DFT results

DFT (PBEsol) run on alpha-Ga2O3 (space group R-3c), -0.8% biaxial strain in the (0001) plane finished: direction-averaged hole mass mh (harmonic mean) = 1.311 m₀, elastic strain energy = 1.923 meV per atom, average in-plane normal stress (+ tensile, − compressive) = -3.712 GPa
DFT (PBE) run on O₆Pb₂SnTi (space group Imm2, No. 44) finished: direction-averaged hole mass mh (harmonic mean) = 0.703 m₀
DFT (PBEsol) run on K4ZnP2 (space group R-3m) (remark: doubtful) finished: direction-averaged hole mass mh (harmonic mean) = 2.521 m₀
DFT (PBEsol) run on C₃Ge₂Sn (space group Cm, No. 8) finished: direction-averaged hole mass mh (harmonic mean) = 0.318 m₀, GH = 121.6 GPa, Young's modulus E in the Hill approximation = 292.4 GPa, largest normal-mode wavenumber at the simulation cell's Brillouin-zone center = 748.8 cm^-1, relative energy E_rel (reference: Imm2 ordering) = 20.43 meV per atom
DFT (PBE) run on Na₄S₄Sn (space group P4̄2₁c, No. 114), uniaxial strain ∥ [110]: +2%, transverse dimensions constant finished: direction-averaged hole mass mh (harmonic mean) = 1.097 m₀, elastic strain energy = 0.648 meV per atom, σ_uniaxial (tensile > 0) = 0.607 GPa
DFT (LDA) run on RbLaSn2O6 (space group I-42m) (remark: doubtful) finished: direction-averaged hole mass mh (harmonic mean) = 1.391 m₀
rVV10 run on BaGeMoO6 (space group P312) finished: direction-averaged hole mass mh (harmonic mean) = 2.999 m₀
rev-vdW-DF2 run on BN₂Sc (space group Cm, No. 8) (remark: doubtful) finished: direction-averaged hole mass mh (harmonic mean) = 0.917 m₀
AM05 run on AlAs₃GaIn (space group P3m1, No. 156) (remark: doubtful: the gap is so narrow that the bands may be inverted) finished: direction-averaged hole mass mh (harmonic mean) = 0.072 m₀
rev-vdW-DF2 run on ordered GeS₀.₅Te₀.₅ (space group Cm, No. 8), +1.2% uniaxial strain parallel to [100] (remark: doubtful) finished: direction-averaged hole mass mh (harmonic mean) = 0.283 m₀
PBEsol+D3 run on Ga8SnGeO16 (space group P-1), -1% biaxial strain in the (010) plane finished: direction-averaged hole mass mh (harmonic mean) = 2.979 m₀
DFT (r2SCAN) run on GeO₈Si₂Sn (space group P1, No. 1), +0.75% uniaxial strain parallel to [001] (remark: doubtful) finished: direction-averaged hole mass mh (harmonic mean) = 5.957 m₀